Simulation summary

## KSrAs [#216], lattice fixed to that of KSrP
GW (G0W0 from HSE06) results
theoretical lowest direct band-gap energy E_dir: 2.663 eV

## Y3Sc3CuSi2 [P-62m]
PET-MAD-S 1.6 (machine-learned potential) results
heat of formation: -0.5 eV per atom

## RbK2H2F [#139]
HSE06 hybrid DFT results
theoretical band-gap energy: 4.9 eV

## BaCaIn2AsP [#12]
MACE-MPA-0 (machine-learned potential) results
remark: without LO-TO splitting
ω_max(Γ): 232 cm-1

## CrB-type YSi, -4.5% uniaxial strain parallel to [010]
HSE06 hybrid DFT results
theoretical band-gap energy: 0.0 eV
expt.: unstrained YSi (Cmcm): band gap 0 eV (metallic, no gap)

## AgHgSbO4 [#82]
DFT (PBEsol) results
remark: without LO-TO splitting
ω_max(Γ): 653 cm-1

## Sn3S5Se [#8]
PET-MAD-S 1.6+D3(BJ) (machine-learned potential) results
softest optical mode frequency at q = 0 (negative if unstable): 54.41 cm-1

## BaCaLaNbO6 [Cm]
r2SCAN meta-GGA results
V/N: 15 A^3/atom

## LiAlO2 [#156]
DFT (PBEsol) results
remark: without LO-TO splitting
ω_max(Γ): 712 cm-1

## TiCrSe2 [P-31m]
N12 results
remark: doubtful
V/N: 15 A^3/atom

## RuO2 [P42/mnm], +1% biaxial strain in the (110) plane
optB88-vdW results
density of states within about 0.2 eV of the Fermi energy: 0.581 states/eV per atom

## Ta4Mo3 [#191]
DFT (PBEsol) results
intrinsic resistivity at 300 K: 46 micro-ohm cm

## HfSn3S4Se4 [P3m1]
DFT-LDA results
theoretical lowest direct band-gap energy E_dir: 0.366 eV

## TiW4 [R-3m]
RPA@r²SCAN results
heat of formation: -0.1 eV per atom

## CaGa3 [#221]
DFT (PBEsol) results
bulk elastic modulus: 51 GPa

## Zn2Sn2GeO8 [#5]
r2SCAN meta-GGA results
theoretical density: 6.225 g/cm^3
average nearest-neighbor distance: 1.962 angstrom
a-axis length: 9.885 angstrom
cell length b: 5.945 angstrom
c-axis lattice parameter: 5.264 angstrom
∠(a, c) of the conventional cell: 101.2 °

## W3Mo [#63]
HSE06 hybrid DFT results
remark: doubtful: it includes the strain energy of another functional's geometry
heat of formation: 0.0 eV per atom

## TiTa4 [#166]
DFT-LDA results
V/N: 17 A^3/atom

## MnCo5Pd2 [#139]
DFT (PBEsol) results
remark: without LO-TO splitting
ω_max(Γ): 294 cm-1

## BeCdSe2 [#8], at a pressure of 0.5 GPa
DFT (PBEsol) results
V/N: 22 A^3/atom

## BeZn2CdTe4 [P-42m]
PET-OMat-S (machine-learned potential) results
bulk elastic modulus: 44 GPa

## NbW2 [#12]
vdW-DF3-opt1 results
density of states within about 0.2 eV of the Fermi energy: 0.463 states/eV per atom

## Zn2Sb2O7 [#12]
DFT (PBEsol) results
harmonic mean of the directional hole effective masses: 2.675 m0
G_VRH: 25.85 GPa
Hill-averaged Young's modulus: 69.59 GPa
Poisson's ratio (Voigt–Reuss–Hill average): 0.346
longitudinal acoustic velocity (polycrystalline average): 4.633 km/s

## MgScNiCu [#216]
DFT (PBEsol) results
V/N: 15 A^3/atom